Calculated properties

We ran r2SCAN+rVV10 on TaV3Te8 (R-3m) and found that its PDOS(E_F) of tantalum 5d orbitals per eV per atom of Ta is 0.35, its PDOS(E_F) of vanadium 3d orbitals per eV per atom of V is 1.34, its PDOS(E_F) of tellurium 5s orbitals per eV per atom of Te is 0.003 and its PDOS(E_F) of tellurium 5p orbitals per eV per atom of Te is 0.21.